Al2Ga2P3As in P3m1 by DFT-HSE06 -> theoretical lowest direct bandgap 2.251 eV
NaCdInCl6 in P312 by DFT-r2SCAN -> theoretical lowest direct bandgap 4.109 eV
ZnWO4 in P2/c, -1% biaxial strain in the (010) plane by DFT-HSE06 -> theoretical lowest direct bandgap 4.467 eV, strain energy 2.038 meV/atom, average in-plane stress (σxx + σyy)/2 (tensile > 0) -2.716 GPa
Ga5Al3Se7S in P3m1, at 0.5 GPa by HSE06+D3 -> theoretical lowest direct bandgap 1.812 eV, hole eff. mass (directional harmonic avg.) 0.587 m0
Rb2NaCoH6 in P-3m1 by rMS-RPBEl -> theoretical lowest direct bandgap 2.653 eV
C5H5NO3S in P21/c by DFT (LDA) -> theoretical lowest direct bandgap 2.708 eV
AgBC4PN3 in R3m, -2.4% uniaxial strain along [11-20] by PBE0-1/3 -> theoretical lowest direct bandgap 6.567 eV
C10H6As4Te4 in Fmmm by HSE06+D3(BJ) -> theoretical lowest direct bandgap 0.750 eV, hole eff. mass (directional harmonic avg.) 0.717 m0
C4H8N2O4 in C2/m, at 2 GPa by HSE06+D3 -> theoretical lowest direct bandgap 4.531 eV
InAl2P2As in Imm2 by PBE0 -> theoretical lowest direct bandgap 2.855 eV
Al4Ti3O12 in R-3 by DFT-HSE06 -> theoretical lowest direct bandgap 4.439 eV
Pb2Cd3SnTe6 in P3m1 by M11 (remark: doubtful: the step to a band edge, which was taken from another method's bands, may not hold here) -> theoretical lowest direct bandgap 4.681 eV